The initial uptake of pentakis(dimethylamido)tantalum after the inhibitor acetylacetone (enol) (100 Pa; a layer with a one-molecule gap in each cell wherever it stays) on bare Cu(111) vs. methylated amorphous SiO2 standing in for SiOCH, σ(Si-CH3) = 2.8 nm⁻², σ(OH) = 1.4 nm⁻² (precursor pressure at the surface 10 Pa) was studied in transition-state theory on optB88-vdW//r2SCAN+rVV10 (no better than guessing on published processes) (remark: r2SCAN+rVV10 missed its lab check on sticking probabilities; first steps on ideal surfaces, not a film's selectivity; one patch of a glass that a learned potential made; the slab may have a lower form; this approach missed its lab check on selectivity; uptake on Cu(111) may be too high), where its log10 of the uptake rate ratio of Cu(111) to SiOCH at 150 °C equals 0.0, its log10 of the uptake rate ratio of Cu(111) to SiOCH at 250 °C equals -0.1 and its log10 of the uptake rate ratio of Cu(111) to SiOCH at 350 °C equals -0.5.